formula & case & method & remark & result \\
\hline
elementary step CoH(PF$_{3}$)$_{2}$* → CoH(PF$_{3}$)* + PF$_{3}$* on CoAl(110) with mixed Al/Co termination & - & RPBE//rev-vdW-DF2 & this method puts whole depositions too far uphill; a ligand is bound by another atom than usual; the program warned about an electronic state & reaction energy relative to isolated adsorbed species, without coadsorbate interactions -0.50 eV \\
SiH$_{2}$I* on Ni/Si-terminated NiSi(111) & - & optB88-vdW//rev-vdW-DF2 & the same calculation in rev-vdW-DF2 missed its lab check & formation energy w.r.t. SiH$_{4}$(g) + HI(g) + H$_{2}$(g) -1.88 eV \\
the reaction AlH3F* + WOF3* → WHOF3* + AlH2F* on W(110) & - & harmonic transition-state theory on RPBE//rev-vdW-DF2 & the saddle is only one stage's, and another may be higher; DFT didn't follow the whole path & base-10 logarithm of the per-site forward rate constant in s⁻¹ at 200 °C and unit coverages -2.3; base-10 logarithm of the per-site forward rate constant in s⁻¹ at 300 °C and unit coverages 0.4; base-10 logarithm of the per-site forward rate constant in s⁻¹ at 400 °C and unit coverages 2.3; log10 of the reverse rate constant in s⁻¹ at 300 °C, per site at unit coverages 6.8 \\
clean Co(0001) surface & reacted MoO2Cl2 (split into ClMoO2 (on Co) and Cl (on Co)), coverage = 1.19/nm2 & r²SCAN on r²SCAN+rVV10 geometries & other products may be lower & surface work function in the presence of the adsorbate 5.17 eV \\
the gas-phase reaction GaCl2(iPr-amd) → GaCl2 + iPr-amd & iPr-amd: N,N'-diisopropylacetamidinato & PBE0-D3(BJ) & - & closest Ga···N distance to the leaving ligand in the undissociated reactant 1.960 angstrom; longest gallium-nitrogen distance to the departing ligand in the reactant 1.963 angstrom; total Mayer-Wiberg bond order to the leaving ligand 1.10; Bader fragment charge of the leaving ligand before dissociation -0.46 e; unrelaxed electronic dissociation energy 456 kJ mol⁻¹ \\
amorphous InGaZnO_x (In/Ga/Zn molar ratio 1/1/2) & O atom (bonded to 1 In, 2 Ga and 1 Zn at 1.89 to 2.26 Å), quenched, defect-free, sample ID 2 & HSE06 on r²SCAN geometries & such values missed their lab check; a learned potential made the glass & ¹⁷O QCC (C_Q) 3.23 MHz \\
OH-terminated amorphous Al$_{2}$O$_{3}$ (7.2 OH nm⁻²) & MoCl5 adsorbed, 1.11 nm² surface unit cell, gas-phase pressure of 10 Pa & transition-state theory on r²SCAN+rVV10 & not checked against measurements; includes a rearrangement of the surface; one patch of a glass that a learned potential made; the reference surface relaxed to a lower form; the slab has a lower form & log10 of the equilibrium fractional coverage by the intact molecule at 250 °C, ignoring reactions 0.0 \\
cyclo[C(C(CH$_{3}$)$_{2}$)CH(O)CHC(CH$_{2}$)CHCH](ads) + O(ads) → cyclo[C(C(CH$_{2}$)(CH$_{3}$))CH(O)CHC(CH$_{2}$)CHCH](ads) + OH(ads) on Ru(0001) & - & harmonic transition-state theory on RPBE//rev-vdW-DF2 & - & base-10 logarithm of the per-site forward rate constant in s⁻¹ at 200 °C and unit coverages 2.7; base-10 logarithm of the per-site forward rate constant in s⁻¹ at 300 °C and unit coverages 4.5; base-10 logarithm of the per-site forward rate constant in s⁻¹ at 400 °C and unit coverages 5.8; log10 of the reverse rate constant in s⁻¹ at 300 °C, per site at unit coverages 5.0 \\
Al(MeCp) adsorbed on Al/Sc-terminated Al3Sc(111) & - & rev-vdW-DF2 & this method missed its lab check on binding energies & harmonic ΔG$_{ads}$ at 200 °C, 10 Pa -0.56 eV; harmonic ΔG$_{ads}$ at 300 °C, 10 Pa -0.30 eV; harmonic ΔG$_{ads}$ at 400 °C, 10 Pa -0.05 eV \\
acetylacetone (enol) adsorbed on bare β-Si3N4(0001) & coverage 0.67 per nm², reacted: split into C5H7O2 (on N and Si) and H (on N), 1 O-H bond opened & r²SCAN+rVV10 & not checked against measurements; the surface is metastable, as it has a lower form; other products may be lower & energy change on reactive adsorption of the gas-phase molecule (negative if exothermic) -7.42 eV \\
first transition state in the aqueous cleavage of the Ta-N bond of TaO(OH)2-NHTaO(OH)2 (a cluster model of the oxidised surface of a nitride of Ta) by HO2⁻ (keeping its O-O bond) & 3 further explicit waters, etchant at 1 mol/L, a path on which the metal first binds the new group; at this point: Ta-O forms and H transfer & B3LYP-D4/C-PCM & - & Ta–N distance to the leaving group 2.365 angstrom; imag. freq. (abs. value) 86 cm⁻¹; internuclear distance of the nascent Ta–O bond 3.206 angstrom; ∠(forming bond, bond to LG) 88 deg \\
4H-silicon carbide & W at the Si position ($\mathrm{W_{Si}}$), 4H polytype, charge +2, on the Si site with 4 C at 1.88 to 1.89 Å, atom: Si with 4 C at 1.87 to 1.93 Å, 3.2 Å from the defect & r²SCAN & - & ground-state q$_{Bader}$(Si) 2.72 e; Bader charge difference Δq of Si (defective minus pristine crystal) -0.01 e \\